According to PBEsol on r²SCAN geometries, Na impurity in trinickel silicide (Ni3Si) (No. 221) (Δμi ≤ 0 and vacancy E_f ≥ 0 as the only bounds on the rich limits, no limits from other compounds) (remark: the same calculation in r2SCAN missed its lab check; this route is in doubt) has an equilibrium activation energy Q for diffusion via Ni vacancies in the Ni-rich limit, measured from its lowest-energy site of 3.39 eV and an equilibrium activation energy for diffusion by the Ni vacancy mechanism, relative to its most stable site (Si-rich limit) of 1.82 eV.